## ordered In0.75Al0.25Sb (P3m1, trigonal), neutral vacancy on the Sb sublattice (V_Sb) (site 4 of 4), pure-element reservoirs, 32-atom supercell
PET-OMat-S (machine-learned potential) results
formation enthalpy: 2.24 eV

## CsSnGaF6 (P1), neutral F vacancy (site 4 of 6), 27-atom cell, from the pure elements
DFT (r2SCAN) results
remark: doubtful: it includes the strain energy of another functional's geometry
formation enthalpy: 5.47 eV

## BaIr (R-3m), neutral Ba vacancy, 28-atom cell, Ba-rich
PET-OMat-S (machine-learned potential) results
formation enthalpy: 2.21 eV

## ZrSn4S4Se6 (P3m1, trigonal), neutral vacancy on the Se sublattice (V_Se) (site 5 of 6), pure-element reservoirs, 45-atom supercell
DFT (LDA) results
remark: doubtful: it includes the strain energy of another functional's geometry
formation enthalpy: 2.80 eV

## Hf4Zr2C3N3 (Pmm2, orthorhombic), neutral vacancy on the Zr sublattice (V_Zr) (site 2 of 2), pure-element reservoirs, 24-atom supercell
r2SCAN+SOC results
remark: doubtful: it includes the strain energy of another functional's geometry
formation enthalpy: 4.50 eV

## EuBrI (Pnma), neutral Br vacancy, 24-atom cell, from the pure elements
DFT (r2SCAN) results
remark: doubtful: it includes the strain energy of another functional's geometry
formation enthalpy: 3.84 eV

## TaNi (P4/mmm, tetragonal), neutral vacancy on the Ni sublattice (V_Ni), 32-atom supercell, Ni-rich conditions
hybrid DFT (HSE06) results
remark: doubtful: it includes the strain energy of another functional's geometry
formation enthalpy: 2.20 eV

## Ba4SbS2 (P21/m), neutral H interstitial, 28-atom cell, from the pure elements
DFT (r2SCAN) results
formation enthalpy: -1.34 eV

## Ti10CuSb5 (C2, monoclinic), neutral O in an interstitial position (O_i), pure-element reservoirs, 32-atom supercell
hybrid DFT (HSE06) results
remark: doubtful: it includes the strain energy of another functional's geometry
formation enthalpy: -4.06 eV

## Ti12NiAl3 (P4/mmm, tetragonal), neutral vacancy on the Ti sublattice (V_Ti) (site 4 of 5), pure-element reservoirs, 32-atom supercell
PET-OMAD-S (machine-learned potential) results
formation enthalpy: 1.33 eV

## Nb12Pd3In (Pmmm, orthorhombic), neutral vacancy on the Nb sublattice (V_Nb) (site 5 of 5), pure-element reservoirs, 32-atom supercell
hybrid DFT (HSE06) results
remark: doubtful: it includes the strain energy of another functional's geometry
formation enthalpy: 2.52 eV

## Cu2HfSSe2 (P-1, triclinic), neutral vacancy on the S sublattice (V_S), pure-element reservoirs, 24-atom supercell
PET-OMat-S (machine-learned potential) results
formation enthalpy: 3.68 eV

## Sr2LaTaO6 (P21/c), neutral O vacancy (site 1 of 3), 40-atom cell, from the pure elements
SevenNet-l3i5 (machine-learned potential) results
formation enthalpy: 6.78 eV

## Sc5Sn2Sb (I4/mcm, tetragonal), neutral vacancy on the Sc sublattice (V_Sc) (11-fold site), pure-element reservoirs, 32-atom supercell
DFT (PBEsol) results
formation enthalpy: 1.60 eV

## Zn5S2SeTe2 (R3m, rhombohedral), neutral vacancy on the Te sublattice (V_Te) (site 2 of 2), pure-element reservoirs, 40-atom supercell
PET-OMAD-S (machine-learned potential) results
formation enthalpy: 2.61 eV

## Ni9Si2Sb (P4/mmm, tetragonal), neutral vacancy on the Sb sublattice (V_Sb), pure-element reservoirs, 48-atom supercell
optB86b-vdW results
remark: doubtful: it includes the strain energy of another functional's geometry
formation enthalpy: 1.79 eV

## Ta2W5Mo (Pbam), neutral Ta vacancy, 32-atom cell, from the pure elements
DFT (PBEsol) results
formation enthalpy: 5.04 eV

## Hf3ZrC2S2 (P3m1), neutral Hf vacancy (site 2 of 3), 32-atom cell, from the pure elements
MACE-MPA-0 (machine-learned potential) results
formation enthalpy: 3.34 eV

## ordered NbW2.5Mo2.5 (C2/m, monoclinic), neutral vacancy on the Nb sublattice (V_Nb), pure-element reservoirs, 36-atom supercell
DFT (r2SCAN) results
formation enthalpy: 4.08 eV

## SrMg2Ag9 (R-3m, rhombohedral), neutral vacancy on the Sr sublattice (V_Sr), pure-element reservoirs, 48-atom supercell
r2SCAN+SOC results
remark: doubtful: it includes the strain energy of another functional's geometry
formation enthalpy: 2.53 eV

## MoRu7Co2 (Cm), neutral Ru vacancy (site 7 of 7), 30-atom cell, from the pure elements
SevenNet-0 (machine-learned potential) results
formation enthalpy: 1.94 eV

## YInAlN3 (P2_1, monoclinic), neutral Al-on-Y antisite defect (Al_Y), pure-element reservoirs, 36-atom supercell
r2SCAN-L results
remark: doubtful: it includes the strain energy of another functional's geometry
formation enthalpy: 1.21 eV

## SbP5 (Cm, monoclinic), neutral vacancy on the P sublattice (V_P) (site 4 of 5), 60-atom supercell, Sb-rich conditions
r2SCAN+rVV10 results
remark: doubtful: it includes the strain energy of another functional's geometry
formation enthalpy: 1.41 eV

## TiMo2NbSe8 (Pmm2, orthorhombic), neutral Ti-on-Mo antisite defect (Ti_Mo) (site 2 of 2), pure-element reservoirs, 24-atom supercell
r2SCAN+rVV10 results
formation enthalpy: -0.90 eV

## chalcopyrite ZnGeSb2, neutral vacancy on the Zn sublattice (V_Zn), pure-element reservoirs, 32-atom supercell
DFT (r2SCAN) results
formation enthalpy: 1.52 eV

## r-BN, neutral H in an interstitial position (H_i), 64-atom supercell, B-rich conditions
hybrid DFT (HSE06) results
remark: doubtful: it includes the strain energy of another functional's geometry
formation enthalpy: 3.53 eV

## Sc5As4Se (I4/m, tetragonal), neutral vacancy on the Sc sublattice (V_Sc) (next to 4 As and 2 Se), pure-element reservoirs, 30-atom supercell
PET-OMAD-S (machine-learned potential) results
formation enthalpy: 3.82 eV

## Nb5Mo4Al (P4/mmm, tetragonal), neutral C in an interstitial position (C_i), pure-element reservoirs, 40-atom supercell
hybrid DFT (HSE06) results
remark: doubtful: it includes the strain energy of another functional's geometry
formation enthalpy: 0.55 eV

## Ca3Pt2Rh2Ge4 (Immm, orthorhombic), neutral Rh-on-Ge antisite defect (Rh_Ge) (3-fold site), pure-element reservoirs, 33-atom supercell
DFT (r2SCAN) results
formation enthalpy: 0.96 eV

## LaIrAl6 (P4/mmm, tetragonal), neutral Al self-interstitial (Al_i), pure-element reservoirs, 32-atom supercell
DFT (r2SCAN) results
formation enthalpy: 0.56 eV

## ZrCl2I2 (P2/c, monoclinic), neutral vacancy on the I sublattice (V_I), pure-element reservoirs, 30-atom supercell
MACE-MPA-0+D3(BJ) (machine-learned potential) results
formation enthalpy: 2.19 eV

## Nb2Pt3S8Se2 (P-3m1, trigonal), neutral vacancy on the Pt sublattice (V_Pt) (next to 6 Se), pure-element reservoirs, 45-atom supercell
rVV10 results
formation enthalpy: 2.49 eV